Simulation summary

zincblende copper(I) bromide, (111)-plane biaxial strain: +2%, cell clamped out of plane / PBE / calculated E_gap: 0.35 eV [measured: unstrained CuBr (F-43m): band gap 3.08 eV]
Sr2HgCrS4 in P4/mmm, +4.5% shear strain between [001] and [100] / PBEsol / hole eff. mass (directional harmonic avg.): 0.158 mₑ / maximum atom-resolved spin moment: 2.801 Bohr magnetons / strain energy: 0.240 meV/atom / shear stress component: 0.081 GPa